Calculated properties

the reaction CH3C(CH2)NC* → CH2C(CH2)NC* + H* on Ni/Si-terminated NiSi(111)
functional: r²SCAN+rVV10//rev-vdW-DF2
remark: the same calculation in rev-vdW-DF2 missed its lab check; the surface itself rearranges; the barrier may be far too high, as the path may not begin at the reactant's lowest pose
activation energy (Ea) relative to the adsorbed reactant state: 1.48 eV

gas-phase reaction Zn(C2H5)Cl → Zn(C2H5) + Cl
functional: r²SCAN-D4//PBE0-D3(BJ)
remark: not checked against measurements
ΔrH(298 K): 449.5 kJ mol⁻¹

O at the asymmetric 31° grain boundary (-5 -3 4)/(-3 2 1) in θ-CuAl2, lowest arrangement found, 1.81 solute atoms per nm²
functional: LAK + Landauer transport
remark: the same calculation in r2SCAN missed its lab check on pure metals' clean boundaries
solute contribution to the specific grain boundary resistance: 0.127 fΩ m²
RA product: 1.16 fΩ m²
mean electron reflection probability for incidence from the (-5 -3 4) grain: 52.6 %
mean electron reflection probability for incidence from the (-3 2 1) grain: 51.2 %
area-normalized Landauer conductance: 0.4470 ×10¹⁵ S/m²

single Ru atom on freestanding pristine monolayer TaS2 in the 1H phase, where it lands
functional: rev-vdW-DF2
Bader partial charge of ruthenium: 0.00 e
m_Hirshfeld(Ru): 0.00 μ_B
net magnetic moment (spin): 0 μ_B
nearest-neighbor Ru–S distance: 2.22 Å
nearest-neighbor Ru–Ta distance: 2.63 Å

MoSi2 in I4/mmm, #139, free-standing 1.13 nm thick (110) film, 5 atomic layers, with 5.6 F atoms/nm² adsorbed in an ordered layer on the top face, 300 K, current along [1-1-1]
functional: r2SCAN meta-GGA
remark: not checked against measurements
ballistic conductance divided by width (Gb/W): 3.85 G₀/nm
Sharvin conductance per unit cross section GSh/A: 0.263 ×10¹⁵ S/m²
conductance per unit cross section relative to bulk in the ballistic limit: 1.95
(σ/τ)/(σ/τ)_bulk at equal constant τ: 1.24
fraction of the adsorbate-free film's ballistic conductance along the same lattice direction: 0.838

H2O on amorphous SiO2 (4.1 F per nm²), coverage 0.69 per nm², intact
functional: RPA+rSE@PBEsol//r²SCAN+rVV10
remark: not checked against measurements; one small patch, and a learned potential made the glass; the surface is metastable, as it has a lower form
adsorbate binding energy Eb (more negative = stronger binding): -0.35 eV

amorphous sp² network of BN, one Ar atom, at one cell's lowest site, centred 3.15 Å from the nearest atom of the undisturbed glass, closest contact Ar to B 3.16 Å, at rest
functional: r²SCAN+rVV10
remark: the glass is a bond-switching model
maximum guest harmonic frequency in the frozen-host approximation: 110 1/cm
2nd highest harmonic normal-mode frequency of the gas species with the glass network fixed: 80 1/cm
3rd highest harmonic normal-mode frequency of the gas species with the glass network fixed: 40 1/cm

amorphous HfO2 with 6.7 OH/nm², reaction O-H* + HfCp2Me2 → O-Hf(C5H5)2Me* + CH4 (HfCp2Me2 = bis(cyclopentadienyl)dimethylhafnium) at a full inhibitor layer of butanethiol (bound by BuSH + OH* → C4H9S* + H2O; 3.3 per nm²), less one molecule per cell,, 1.19 nm² cell, gas at 10 Pa
functional: transition-state theory on rev-vdW-DF2//r²SCAN+rVV10
remark: not checked against measurements; from a constrained structure, not a true saddle; one patch of a glass that a learned potential made; the top may be a constrained point on the way into the layer; with estimated vibrations
log10(net TOF / s⁻¹) at 150 °C, without competing reactions: -0.4
log10(net TOF / s⁻¹) at 250 °C, without competing reactions: -0.8
log10(net TOF / s⁻¹) at 350 °C, without competing reactions: -1.1

monoclinic O2Zr, S_O center, on the O site with 3 Zr neighbours at a mean 2.09 Å, net spin 0 μB at charge +6 and 1 μB at charge +5, in a metastable form at charge +6
functional: HSE06 hybrid DFT
remark: it has rearranged away from the named sites; one charge is never the lowest (negative U); an unsure charge correction; other motions may carry the capture; the carrier moves to other atoms on the way, and a lower barrier may exist; one vibration describes it poorly; such barriers missed their lab check, and real ones can be far lower
Marcus activation energy for electron capture by the defect in charge state +6: 0.02 eV

amorphous In-Ga oxide (In:Ga = 1:5), In atom (neighbours O at 2.07, 2.08, 2.13, 2.15 and 2.15 Å; nearest metal Ga at 2.93 Å; 3.0 Å from the defect) at an O vacancy (charge +2; the missing O was bonded to 2 In and 2 Ga; nearest metals Ga at 2.0 Å, In at 2.4 Å, In at 3.0 Å, Ga at 3.1 Å and In at 3.3 Å)
functional: HSE06 ΔSCF on r²SCAN geometries
remark: not checked against measurements; a learned potential made the glass; includes a lasting rearrangement of the glass; without the cell's charged background, about 0.2 eV higher per unit of positive charge
In 3d core-level binding energy shift relative to the In average in the defect-free film: 0.39 eV

substitutional fluorine impurity (F_O) in amorphous Ga2O3
functional: DD-PBE0
remark: a learned potential made the glass; not checked against measurements
σ of ε(+1/-1) over sites: 0.21 eV

reaction HfF3(NH3)(g) + e⁻ → HfF2(NH3)⁺(g) + F⁻(g) + e⁻
functional: CCSD(T)//ωB97X-D3(BJ)
remark: not checked against measurements
thermochemical onset at 0 K: 9.36 eV

O substituting for N at the 180° domain wall on (21-30) in wurtzite GaN, an IDB* with a kink every 2½ cells, whose step moves those kinks, charge +1, one defect per 87 Å² of wall
functional: r²SCAN+rVV10
d_min(O) at the lowest-energy domain-wall site: 1.98 Å
QTAIM (Bader) net charge of O at its lowest-energy position at the domain wall: -1.36 e
distance from O to its nearest bonded neighbour in the preferred domain: 2.02 Å
Bader charge of O in its preferred domain: -1.35 e

bare Ru(0001) slab, reaction Hf(NMe2)4 → C8H23HfN4* + H* (by C-H scission; Hf(NMe2)4 = tetrakis(dimethylamido)hafnium) at a full inhibitor layer of butanoic acid (bound by nPrCOOH → C4H7O2* + ½ H2; 6.3 per nm²), less one molecule per cell,, 1.57 nm² cell, gas at 10 Pa
functional: transition-state theory on rev-vdW-DF2//r²SCAN+rVV10
remark: not checked against measurements; a product has no bond to the surface, and might desorb; with estimated vibrations
log10 kr (reverse reaction, kr in s⁻¹) at 250 °C: 1.6

F_O in orthorhombic Hf0.5Zr0.5O2 between TiN(111) electrodes with 5.6 extra O per nm², 3.8 Å from the electrode's outer plane at interface 1, in the orthorhombic Hf0.5Zr0.5O2, at a site bonded to 2 Hf + 1 Zr, 6.3×10¹³ per cm²
functional: HSE06 hybrid DFT
remark: one site in one model; run without spin
Bader electrons gained by the electrode from the defect: 0.41
shortest bond length of the F atom, to Hf: 2.08 Å
Bader charge of the F atom: -0.82 e

loss of one F atom from adsorbed CF4 to the Cu(111) surface, leaving CF3* and F*
functional: r²SCAN+rVV10//rev-vdW-DF2
remark: not checked against measurements
reaction energy for separately adsorbed reactants and products: -0.05 eV

Mg-doped m-Hf0.5Zr0.5O2 (P21/c), 3.12 cat% Mg, with 1.56% compensating O vacancies, stress-free, one quasi-random Zr16Hf15MgO63 cell
functional: HSE06 on r²SCAN+rVV10 geometries
remark: not checked against measurements
calculated band gap (counting any defect levels): 5.38 eV

gaseous SbCl2(NMe2), name: dichloro(dimethylamido)antimony
functional: ωB97M-V without VV10//ωB97X-D3(BJ)
remark: not checked against measurements
static electronic polarizability (αxx + αyy + αzz)/3: 15.3 Å3

*CHNH2 → *CHNH + *H on Al3Ta(110) (Al-terminated)
functional: optB88-vdW//rev-vdW-DF2
remark: the same calculation in rev-vdW-DF2 missed its lab check
activation energy (Ea) relative to the adsorbed reactant state: 1.39 eV

amorphous InGaZnO4 of low density (5.24 g/cm³), nearest metal to an H on metal at an O vacancy holding one H (charge -1; with two electrons trapped on metals)
functional: LAK ΔSCF on r²SCAN geometries
remark: not checked against measurements; a learned potential made the glass; some sites may ionize in a larger cell; some sites include a lasting rearrangement of the glass; most sites are probably less stable than at charge +1
1-sigma scatter of the Ga 2p core-electron binding energy shift (ΔCEBE) across 15 sites where the atom concerned is gallium: 0.28 eV

gaseous AlCl(AsH3), name: (arsine)chloroaluminium
functional: PBE0-D3(BJ)//ωB97X-D3(BJ)
remark: not checked against measurements
first vertical ionization energy: 8.33 eV
adiabatic ionisation energy: 7.54 eV
electron affinity E(optimized neutral) − E(optimized anion): 0.42 eV
vertical electron detachment energy of the anion: 0.67 eV

unmodified tungsten (110), ordered monolayer of the alcohol C4H10O (R-OH → RO* + ½ H2, R = butyl), 3.54 molecules per nm², 1 per cell
functional: r²SCAN+rVV10 on rev-vdW-DF2 geometries
remark: not checked against measurements
reaction energy per molecule relative to the uncoated surface and gas-phase molecules (negative = favorable): -1.99 eV
work function of the bare surface: 5.02 eV

the gas-phase dissociative electron attachment e⁻ + BCl2(OH) → BCl2 + OH⁻
functional: B2GP-PLYP-D3(BJ)//ωB97X-D3(BJ)
remark: not checked against measurements
thermochemical onset at 0 K: 4.50 eV

Mg-for-Ti substitution complexed with V_O at a tetragonal PbTiO3 180° DW (wall plane (100)), with a and b clamped to SrTiO3, charge 0, defect at (0.5, 0.5, 0.5) and (0.5, 0, 0.5) of the non-polar parent's cell, one defect per 65 Å² of wall
functional: HSE06 on r²SCAN+rVV10 geometries
remark: not checked against measurements
binding energy of the defect to the domain wall, positive for attraction: 0.536 eV
magnitude of the defect energy difference between the two domains: 0.001 eV